r²SCAN+rVV10 run on C9H16N2O7S (P2_1) finished: distance to the next valence band = 0.00 eV
r²SCAN+rVV10 run on Na2Tl3GaBr6 (C2/m) finished: nearest neighbours (Na–Br) = 2.95 Å, nearest neighbours (Ga–Br) = 3.07 Å, nearest neighbours (Tl–Br) = 3.22 Å
DFT-r2SCAN run on LaHfSbO6 (P-31c) finished: electron mass (in the ab plane) = 0.55 m_e, electron mass (along c) = 1.6 m_e
DFT-r2SCAN run on Zr3Pd2CuZn3 (P-62m) finished: electrons per atom (filled shells, Zr 4d) = 3.2, band centre from the Fermi level (filled shells, Zr 4d) = -2.21 eV, electrons per atom (filled shells, Pd 4d) = 9.2, band centre from the Fermi level (filled shells, Pd 4d) = -4.11 eV, electrons per atom (filled shells, Cu 3d) = 9.7, band centre from the Fermi level (filled shells, Cu 3d) = -3.34 eV
DFT-r2SCAN run on Ta8Pt (I4/mmm) finished: states at Fermi level with spin-orbit coupling = 0.68 per eV per atom, cohesive energy with spin-orbit coupling = 7.47 eV/atom
DFT-r2SCAN run on Ag3SbS4 (Pmn2_1) finished: elastic constant (C11) = 63.4 GPa, elastic constant (C12) = 43.2 GPa, elastic constant (C13) = 36.5 GPa, elastic constant (C22) = 68.3 GPa, elastic constant (C23) = 43.8 GPa, elastic constant (C33) = 81.2 GPa
DFT-r2SCAN run on Sr2Ag3InGa4 (P-4m2) finished: electrons per atom (filled shells, Ga 4s) = 1.4, band centre from the Fermi level (filled shells, Ga 4s) = -6.12 eV, electrons per atom (filled shells, Ga 4p) = 2.5, band centre from the Fermi level (filled shells, Ga 4p) = -2.41 eV
DFT-r2SCAN run on Ca6Ge2ON (Fm-3m) finished: elastic constant (C11) = 109 GPa, elastic constant (C12) = 39.4 GPa, elastic constant (C44) = 50.8 GPa
DFT-r2SCAN run on Mg3Au4In7 (C2/m) finished: volume = 22 Å³/atom
DFT-r2SCAN run on FeZn8 (I4/mmm) finished: mean Bader charge (Fe) = 0.10 e, mean Bader charge (Zn) = -0.01 e
DFT-r2SCAN run on Mg2Ga (P-62m) finished: interband ε2 (3 eV) = 12, interband ε2 (5 eV) = 2.0
r²SCAN+rVV10 run on FeGeAsO (P4/nmm) finished: resistivity times mean free path along worst axis = 896 ×10⁻¹⁶ Ω m²
DFT-r2SCAN run on SrMgCu2Ge2 (P-3m1) finished: interband ε2 (0.5 eV) = 41, interband ε2 (0.75 eV) = 21, interband ε2 (1 eV) = 14, interband ε2 (1.25 eV) = 15, interband ε2 (1.5 eV) = 11, interband ε2 (2 eV) = 5.9
r²SCAN+rVV10 run on AuSnTe4 (P2/m) finished: states at Fermi level with spin-orbit coupling = 0.39 per eV per atom
r²SCAN shifted to the HSE06 gap run on Ba2SrTi2O7 (I4/mmm) finished: refractive index at long wavelengths = 2.16, electronic permittivity = 4.65, refractive index at 589 nm = 2.23, birefringence at long wavelengths = 0.040, birefringence at 589 nm = 0.043, Abbe number = 21
DFT-r2SCAN run on CuZn3O(PO4)2 (C2/m) finished: gap slope with pressure = 6.1 meV/GPa, theoretical gap slope with log volume = -0.84 eV, theoretical least direct gap slope with log volume = -0.76 eV, log moment slope with log volume = -0.07, hydrostatic bulk modulus = 138 GPa
DFT-HSE06 run on LiNiF4 (C2/m) finished: theoretical least direct gap = 3.52 eV
r²SCAN+U run on Tl2BiFeO6 (C2/c) finished: electrons per atom (filled shells, Tl 6s) = 0.8, band centre from the valence band top (filled shells, Tl 6s) = -5.55 eV, electrons per atom (filled shells, Tl 6p) = 0.8, band centre from the valence band top (filled shells, Tl 6p) = -3.16 eV, electrons per atom (filled shells, Bi 6s) = 1.7, band centre from the valence band top (filled shells, Bi 6s) = -8.12 eV
DFT-r2SCAN run on V2O2(CN2) (P-3m1) finished: mean spins with what they induce (V) = 2 μB
DFT-r2SCAN run on Sc5Ir6In (Immm) finished: field gradient Vzz (In) = 1.06 ×10²¹ V/m², field gradient's asymmetry (In) = 0.82, quadrupole coupling size (In) = 19.8 MHz, highest NQR line (In) = 3.11 MHz
r²SCAN+rVV10 run on C14H13N3O2 (P-1) finished: volume = 9 Å³/atom
r²SCAN+U run on CsCe2Br7 (Pnma) finished: magnetisation = 0.062 T
DFT-r2SCAN run on Y2MgNi9 (R3m) finished: net magnetic moment = 0.2 μB/atom
DFT-r2SCAN run on Ti3TaSn2 (Cmmm) finished: reflectance (450 nm) = 48 %, reflectance (550 nm) = 53 %, reflectance (633 nm) = 56 %, reflectance (650 nm) = 57 %